Relaxed structures from a DFT study of Bi on As's site at the As core of the 90° Shockley partial in GaAs (F-43m)

They can include metastable forms and reference structures, such as a clean host or a free molecule. Learned potentials proposed many of the starting structures, and made any amorphous part.

The defect in the dipole's cell (As287BiGa288, charge -1, net moment 1 μB), relaxed in r2SCAN:
576
Lattice="19.6274 -19.6999 0.0151 21.968 19.6999 -0.0305 0 0 16.0337" pbc="T T T"
As 20.44 -16.825 0.028
Ga 22.728 -15.995 0.021
As 15.685 -13.529 0.021
As 22.628 -13.538 0.013
Ga 18.005 -12.709 0.02
As 10.981 -10.246 0.027
As 17.97 -10.248 0.013
Ga 20.289 -9.434 0.008
As 20.32 -6.976 0.005
Ga 22.636 -6.153 -0.002
Ga 29.512 -6.196 0.002
Ga 8.595 -6.114 0.022
Ga 15.701 -6.138 0.002
As 36.237 -3.791 -0.005
As 8.504 -3.658 0.023
As 22.754 -3.694 -0.006
Ga 3.817 -2.866 0.027
Ga 18.184 -2.868 -0.003
As 18.524 -0.424 -0.003
As 38.278 -0.437 -0.006
As 35.46 2.824 0.023
As 21.14 2.872 -0.01
Ga 37.769 3.711 0.009
Ga 16.642 3.751 -0.006
As 30.597 6.123 0.028
As 16.712 6.185 -0.002
As 23.583 6.163 -0.007
Ga 19.005 6.994 -0.007
Ga 25.914 6.976 -0.003
Ga 32.941 6.965 0.006
As 19.024 9.44 -0.001
As 25.948 9.438 -0.002
Ga 14.437 10.192 0.02
Ga 21.322 10.264 -0.006
Ga 28.273 10.263 0.008
As 21.284 12.717 -0.003
As 28.247 12.727 -0.003
Ga 16.695 13.468 -0.008
Ga 23.587 13.542 -0.005
As 23.482 15.996 -0.006
Ga 18.862 16.796 -0.003
As 3.474 -0.415 0.099
Ga 1.143 0.419 0.056
Ga 7.912 0.398 0.063
Ga 30.583 3.641 0.078
As 14.417 12.626 0.063
Ga 31.888 -3.019 0.167
Ga 13.885 0.619 0.268
As 32.483 -0.633 0.749
Ga 11.643 0.61 1.304
As 34.758 -0.615 1.804
Ga 12.178 -6.047 1.947
As 12.239 -3.566 1.855
As 28.764 -0.468 1.909
Ga 24.299 0.427 1.93
As 10.971 2.931 1.896
Ga 8.706 7.01 1.943
As 16.992 -16.817 2.035
Ga 19.294 -15.985 2.033
As 19.174 -13.532 2.022
As 26.049 -13.506 1.99
Ga 14.473 -12.745 2.025
Ga 21.479 -12.715 2.015
As 14.466 -10.261 2.015
As 21.441 -10.259 2.009
As 28.308 -10.259 1.983
Ga 30.618 -9.509 1.992
Ga 9.817 -9.383 2.034
Ga 16.8 -9.433 2.019
Ga 23.742 -9.433 2.005
As 30.607 -7.083 1.994
As 16.837 -6.965 2.021
As 23.768 -6.981 1.999
As 9.828 -6.893 2.022
Ga 19.173 -6.153 2.011
Ga 26.074 -6.173 1.99
As 5.03 -3.669 2.037
As 19.297 -3.693 2.013
As 26.163 -3.716 1.982
Ga 35.121 -3.039 2.021
Ga 21.632 -2.858 1.995
Ga 28.469 -2.928 1.988
Ga 14.681 -2.808 1.979
As 21.949 -0.409 1.983
Ga 17.493 0.411 2.026
Ga 39.301 0.43 2.015
As 4.243 2.871 2.011
As 17.716 2.868 1.998
As 24.632 2.873 1.98
Ga 34.159 3.57 2.016
Ga 20.018 3.701 1.998
Ga 27.009 3.67 1.987
Ga 6.496 3.753 1.966
Ga 13.213 3.819 1.966
As 27.087 6.141 1.997
As 34.102 6.074 2.002
As 13.273 6.237 1.996
As 20.128 6.156 1.998
Ga 15.579 6.978 2.006
Ga 22.436 6.988 1.998
Ga 29.432 6.957 2.036
As 15.587 9.411 2.02
As 22.473 9.445 2.001
As 29.461 9.442 2.015
Ga 17.873 10.243 2.007
Ga 24.788 10.272 2.002
As 17.835 12.69 2.011
As 24.763 12.732 2.002
Ga 20.121 13.522 2.004
Ga 27.08 13.572 2.006
As 20.012 15.974 2.002
Ga 22.291 16.815 1.997
As 21.983 19.273 2.011
Ga 32.894 -6.308 2.097
Ga 7.349 -2.791 2.072
As 15.206 -0.399 2.058
Ga 4.664 0.424 2.084
As 31.702 2.776 2.117
As 32.862 -3.877 2.199
As 7.044 -0.338 2.213
Ga 31.013 0.396 2.399
As 11.754 -0.36 3.633
Ga 11.191 -2.748 3.916
Ga 27.645 0.393 3.888
Ga 35.719 0.409 3.947
Ga 9.861 3.8 3.926
As 9.849 6.231 3.939
As 20.445 -16.825 4.036
Ga 22.735 -15.996 4.032
As 15.678 -13.543 4.025
As 22.62 -13.545 4.02
Ga 18 -12.719 4.023
Ga 24.911 -12.723 4.009
As 10.981 -10.259 4.03
As 17.971 -10.26 4.017
As 24.865 -10.277 4.006
Ga 27.16 -9.48 3.993
Ga 13.304 -9.386 4.011
Ga 20.289 -9.442 4.012
As 20.324 -6.984 4.008
As 27.155 -7.047 3.995
As 13.322 -6.897 3.987
Ga 29.465 -6.337 3.997
Ga 22.637 -6.155 4.001
Ga 15.678 -6.108 4.023
Ga 8.674 -5.998 4.033
As 29.453 -3.923 3.975
As 22.752 -3.699 3.993
As 15.773 -3.642 4.03
As 8.702 -3.492 4.038
Ga 3.788 -2.877 4.031
Ga 25.066 -2.876 3.982
Ga 18.154 -2.849 4.015
As 3.453 -0.422 4.034
As 25.337 -0.422 3.96
As 38.098 -0.43 3.95
Ga 1.135 0.419 4.025
Ga 14.051 0.396 4.045
Ga 20.853 0.422 4.017
As 28.146 2.824 4.012
As 14.286 2.869 3.954
As 21.151 2.873 3.998
As 35.42 2.855 4.008
As 7.577 2.997 3.995
Ga 16.582 3.68 3.998
Ga 23.484 3.705 3.988
Ga 37.756 3.698 3.996
As 16.685 6.133 4.006
As 23.595 6.166 3.997
Ga 32.94 6.946 4.013
Ga 12.139 7.015 3.998
Ga 18.982 6.964 4.003
Ga 25.926 6.99 3.997
As 12.131 9.441 4.001
As 19.012 9.417 4.008
As 25.97 9.46 4.001
Ga 14.441 10.191 4.027
Ga 21.31 10.251 4.007
Ga 28.299 10.311 4.009
As 21.274 12.706 4.009
As 28.307 12.792 4.004
Ga 16.689 13.486 4.024
Ga 23.575 13.532 4.005
As 23.461 15.986 4.003
Ga 18.852 16.815 3.999
As 36.234 -3.766 4.053
As 18.509 -0.406 4.073
Ga 30.568 3.619 4.112
As 30.593 6.106 4.061
As 14.424 12.618 4.063
Ga 31.669 -3.052 4.194
Ga 8.078 0.609 4.297
As 31.135 -0.645 4.671
Ga 10.314 0.601 5.332
As 28.852 -0.633 5.743
As 10.944 2.924 5.907
As 16.96 -16.826 6.036
Ga 19.271 -16 6.035
As 19.16 -13.543 6.031
As 26.045 -13.506 6.027
Ga 14.508 -12.703 6.029
Ga 21.468 -12.726 6.025
As 21.429 -10.27 6.019
As 28.307 -10.264 5.997
As 14.484 -10.234 6.012
Ga 30.61 -9.487 6.02
Ga 9.819 -9.39 6.034
Ga 16.815 -9.424 6.019
Ga 23.73 -9.447 6.008
As 30.599 -7.061 6.025
As 16.852 -6.965 6.011
As 23.749 -6.997 6.007
As 9.828 -6.899 6.033
Ga 19.185 -6.153 6.011
Ga 26.054 -6.206 6.001
Ga 12.174 -6.05 6.011
As 26.114 -3.76 5.993
As 5.003 -3.699 6.025
As 19.311 -3.698 6.005
As 12.227 -3.564 6.008
Ga 28.414 -3.036 5.961
Ga 21.646 -2.865 6.001
Ga 35.061 -2.92 6.032
Ga 7.309 -2.811 6.021
As 34.768 -0.459 5.98
As 21.971 -0.418 6.006
Ga 24.287 0.436 5.979
Ga 39.243 0.415 5.978
As 4.237 2.875 6.024
As 17.695 2.863 6.008
As 24.616 2.882 5.998
Ga 13.234 3.714 5.968
Ga 20.012 3.689 6
Ga 26.976 3.696 5.99
Ga 34.235 3.685 6.046
Ga 6.501 3.754 6.024
As 20.123 6.148 6.006
As 13.259 6.162 5.986
As 27.077 6.16 6.006
As 34.155 6.152 6.016
Ga 8.71 6.999 5.961
Ga 15.558 6.954 6.009
Ga 22.435 6.976 6.002
Ga 29.417 6.988 6.034
As 15.579 9.393 6.025
As 22.47 9.434 6.008
As 29.455 9.461 6.018
Ga 17.868 10.23 6.013
Ga 24.785 10.257 6.007
As 17.836 12.677 6.02
As 24.753 12.715 6.006
Ga 20.115 13.533 6.009
Ga 27.068 13.548 6.004
As 20.008 15.989 6.007
Ga 22.289 16.826 6.005
As 21.976 19.285 5.992
Ga 32.895 -6.292 6.07
As 32.854 -3.865 6.131
Ga 14.637 -2.78 6.057
As 6.757 -0.402 6.101
Ga 4.479 0.413 6.068
Ga 17.315 0.419 6.069
As 31.9 2.835 6.111
As 14.924 -0.33 6.197
Ga 32.485 0.433 6.363
As 10.203 -0.388 7.639
Ga 10.815 -2.774 7.917
As 25.474 -0.423 7.919
Ga 27.863 0.41 7.871
Ga 9.875 3.77 7.927
As 20.432 -16.828 8.041
Ga 22.722 -16 8.036
As 15.679 -13.536 8.038
As 22.622 -13.544 8.029
Ga 17.999 -12.713 8.037
Ga 24.903 -12.687 8.018
As 17.967 -10.252 8.029
As 10.982 -10.249 8.042
As 24.87 -10.246 8.015
Ga 27.173 -9.452 8
Ga 13.315 -9.413 8.02
Ga 20.287 -9.436 8.024
As 20.32 -6.977 8.021
As 27.18 -7.011 8.008
As 13.354 -6.941 7.994
Ga 22.636 -6.155 8.014
Ga 29.482 -6.235 8.024
Ga 8.596 -6.114 8.039
Ga 15.702 -6.138 8.018
As 29.51 -3.795 8.003
As 36.21 -3.762 8.026
As 8.505 -3.658 8.04
As 15.828 -3.683 8.011
As 22.756 -3.695 8.01
Ga 3.813 -2.865 8.041
Ga 18.186 -2.869 8.014
Ga 25.077 -2.867 7.999
As 18.525 -0.425 8.011
As 38.196 -0.432 8.006
Ga 20.843 0.422 7.991
Ga 35.862 0.351 8.023
As 35.442 2.816 8.03
As 7.633 2.878 8.004
As 21.141 2.871 8.007
As 28.185 2.854 7.966
As 14.361 3.001 8.006
Ga 23.474 3.706 8.003
Ga 37.748 3.702 8.022
Ga 16.642 3.751 8.013
As 30.597 6.131 8.027
As 9.842 6.203 7.96
As 16.712 6.185 8.017
As 23.584 6.161 8.01
Ga 12.14 6.98 7.988
Ga 19.004 6.995 8.012
Ga 25.916 6.974 8.015
Ga 32.944 6.961 8.022
As 12.134 9.409 7.996
As 19.024 9.441 8.018
As 25.949 9.436 8.016
Ga 14.434 10.196 8.026
Ga 21.321 10.267 8.011
Ga 28.274 10.262 8.029
As 21.282 12.72 8.013
As 28.248 12.726 8.016
Ga 16.678 13.494 8.014
Ga 23.584 13.544 8.011
As 23.478 15.998 8.007
Ga 18.839 16.809 8.01
As 3.458 -0.415 8.106
Ga 1.118 0.414 8.055
Ga 7.914 0.397 8.08
Ga 30.585 3.654 8.054
As 14.409 12.628 8.054
Ga 31.793 -3.025 8.154
Ga 13.885 0.62 8.286
As 32.28 -0.668 8.51
Ga 11.644 0.611 9.322
As 12.24 -3.567 9.871
As 28.722 -0.466 9.948
Ga 24.306 0.424 9.935
As 10.971 2.932 9.913
As 16.98 -16.822 10.046
Ga 19.282 -15.99 10.046
As 19.171 -13.535 10.037
As 26.047 -13.509 10.006
Ga 14.474 -12.742 10.043
Ga 21.475 -12.718 10.031
As 14.468 -10.259 10.032
As 21.437 -10.263 10.026
As 28.306 -10.262 10
Ga 30.615 -9.507 10.011
Ga 16.801 -9.432 10.035
Ga 23.738 -9.436 10.022
As 30.605 -7.083 10.014
As 16.838 -6.964 10.037
As 23.762 -6.984 10.018
As 9.829 -6.895 10.038
Ga 19.174 -6.153 10.027
Ga 26.066 -6.177 10.011
Ga 12.178 -6.048 9.963
As 19.3 -3.693 10.03
As 26.157 -3.72 10.007
Ga 21.636 -2.859 10.011
Ga 28.465 -2.934 10.007
Ga 35.11 -2.915 10.041
Ga 14.682 -2.808 9.995
As 34.657 -0.519 9.952
As 21.954 -0.41 9.992
Ga 17.496 0.411 10.043
Ga 39.285 0.421 10.014
As 4.24 2.87 10.025
As 17.717 2.868 10.016
As 24.638 2.87 9.995
Ga 34.178 3.569 10.031
Ga 20.019 3.699 10.015
Ga 27.017 3.663 10.004
Ga 6.494 3.751 9.982
Ga 13.213 3.821 9.984
As 27.092 6.135 10.013
As 34.106 6.075 10.02
As 13.272 6.239 10.014
As 20.129 6.155 10.015
Ga 8.705 7.008 9.96
Ga 15.576 6.986 10.021
Ga 22.437 6.987 10.015
As 15.583 9.42 10.032
As 22.473 9.445 10.017
As 29.465 9.431 10.033
Ga 17.869 10.251 10.021
Ga 24.788 10.272 10.018
As 17.828 12.698 10.022
As 24.762 12.732 10.017
Ga 20.115 13.529 10.017
Ga 27.08 13.571 10.023
As 20.005 15.979 10.01
Ga 22.285 16.816 10.008
As 21.974 19.273 10.015
Ga 9.819 -9.387 10.05
Ga 32.899 -6.305 10.088
As 32.885 -3.889 10.141
As 5.028 -3.669 10.052
Ga 7.347 -2.791 10.087
As 15.207 -0.399 10.074
Ga 4.657 0.422 10.092
As 31.71 2.816 10.084
Ga 29.441 6.941 10.055
As 7.039 -0.338 10.225
Ga 30.988 0.457 10.178
As 11.754 -0.361 11.65
Ga 11.191 -2.749 11.932
Ga 27.608 0.395 11.931
Ga 35.832 0.406 11.923
Ga 9.86 3.802 11.943
As 20.44 -16.826 12.049
Ga 22.731 -15.999 12.047
As 15.686 -13.536 12.042
As 22.618 -13.548 12.036
Ga 18.004 -12.715 12.039
Ga 24.909 -12.727 12.025
As 10.982 -10.259 12.048
As 17.973 -10.256 12.034
As 24.861 -10.282 12.023
Ga 27.156 -9.488 12.009
Ga 13.306 -9.385 12.027
Ga 20.291 -9.441 12.03
As 27.146 -7.058 12.014
As 20.324 -6.984 12.026
As 13.322 -6.896 12.003
Ga 29.451 -6.34 12.014
Ga 22.635 -6.155 12.02
Ga 15.679 -6.108 12.039
Ga 8.674 -6 12.049
As 29.446 -3.93 12.003
As 22.75 -3.701 12.014
As 36.237 -3.748 12.043
As 15.774 -3.642 12.046
Ga 3.787 -2.877 12.044
Ga 25.063 -2.879 12.007
Ga 18.156 -2.849 12.031
As 3.454 -0.422 12.044
As 25.31 -0.425 11.977
As 38.188 -0.426 12.013
Ga 1.137 0.419 12.028
Ga 20.859 0.421 12.031
As 28.15 2.817 12.033
As 14.286 2.87 11.971
As 21.154 2.872 12.014
As 35.435 2.854 12.035
As 7.576 2.998 12.011
Ga 16.581 3.683 12.014
Ga 23.488 3.702 12.004
Ga 37.756 3.704 12.014
As 16.683 6.137 12.022
As 9.849 6.233 11.957
As 23.597 6.164 12.012
Ga 32.946 6.946 12.029
Ga 12.139 7.019 12.016
Ga 18.981 6.965 12.018
Ga 25.929 6.987 12.013
As 12.132 9.445 12.019
As 19.011 9.417 12.019
As 25.971 9.458 12.017
Ga 14.441 10.202 12.042
Ga 21.309 10.252 12.021
Ga 28.302 10.304 12.026
As 21.272 12.707 12.02
As 28.307 12.787 12.02
Ga 16.687 13.504 12.033
Ga 23.573 13.533 12.019
As 23.459 15.986 12.014
Ga 18.864 16.82 12.018
As 8.701 -3.493 12.054
As 18.513 -0.406 12.087
Ga 14.052 0.396 12.062
Ga 30.583 3.585 12.122
As 30.604 6.085 12.084
As 14.424 12.629 12.07
Ga 31.719 -3.206 12.157
Ga 8.075 0.609 12.311
Bi 31.303 -0.591 12.686
Ga 10.312 0.6 13.347
As 28.768 -0.611 13.814
As 10.943 2.923 13.924
As 19.166 -13.539 14.048
As 26.046 -13.505 14.044
Ga 14.521 -12.688 14.044
Ga 21.472 -12.724 14.043
As 21.431 -10.268 14.037
As 28.311 -10.26 14.014
As 14.49 -10.223 14.029
Ga 30.612 -9.479 14.038
Ga 16.82 -9.418 14.036
Ga 23.731 -9.446 14.026
As 30.609 -7.05 14.04
As 16.853 -6.96 14.029
As 23.749 -6.998 14.026
Ga 19.185 -6.151 14.029
Ga 26.053 -6.208 14.02
Ga 12.174 -6.05 14.028
As 26.119 -3.766 14.016
As 5.002 -3.699 14.04
As 19.309 -3.697 14.023
As 12.227 -3.563 14.024
Ga 28.413 -3.012 13.989
Ga 21.643 -2.865 14.02
Ga 35.097 -2.923 14.04
Ga 7.307 -2.811 14.037
As 21.966 -0.417 14.028
As 34.875 -0.448 13.988
Ga 24.28 0.437 14.004
Ga 39.325 0.425 14.002
As 4.236 2.876 14.039
As 17.695 2.864 14.023
As 24.62 2.882 14.016
Ga 13.233 3.714 13.985
Ga 20.013 3.688 14.015
Ga 26.981 3.698 14.009
Ga 6.5 3.755 14.04
As 20.123 6.148 14.021
As 13.259 6.162 14.003
As 27.079 6.161 14.024
As 34.169 6.178 14.038
Ga 8.711 7.002 13.978
Ga 15.557 6.96 14.026
Ga 22.436 6.976 14.016
As 15.577 9.4 14.043
As 22.47 9.434 14.022
As 29.458 9.451 14.037
Ga 17.869 10.227 14.024
Ga 24.785 10.257 14.021
As 17.84 12.673 14.023
As 24.753 12.716 14.02
Ga 20.121 13.528 14.026
Ga 27.067 13.548 14.018
As 20.018 15.981 14.022
Ga 22.299 16.823 14.024
As 22.032 19.286 14.023
As 16.97 -16.823 14.056
Ga 19.277 -15.995 14.054
Ga 9.818 -9.391 14.05
As 9.828 -6.899 14.05
Ga 32.918 -6.31 14.105
Ga 14.637 -2.78 14.073
As 6.756 -0.401 14.117
Ga 4.477 0.413 14.083
Ga 17.318 0.42 14.084
Ga 34.277 3.72 14.062
Ga 29.424 6.972 14.054
As 32.896 -3.885 14.157
As 14.926 -0.33 14.213
As 31.945 2.88 14.181
Ga 32.706 0.553 14.621
As 10.201 -0.387 15.655
Ga 10.814 -2.774 15.933
Ga 27.835 0.414 15.892
Ga 9.874 3.77 15.943
Ga 24.91 -12.678 16.035
As 24.881 -10.235 16.032
Ga 13.315 -9.412 16.037
Ga 27.186 -9.435 16.017
As 27.205 -6.988 16.023
As 13.353 -6.94 16.011
As 15.826 -3.682 16.029
As 29.567 -3.737 16.023
Ga 25.073 -2.865 16.013
As 25.456 -0.418 15.957
Ga 20.841 0.423 16.013
Ga 35.985 0.382 15.964
As 7.631 2.878 16.02
As 28.179 2.855 15.991
As 14.36 3 16.021
Ga 23.473 3.707 16.019
As 9.843 6.203 15.977
Ga 12.14 6.979 16.004
As 12.136 9.409 16.012
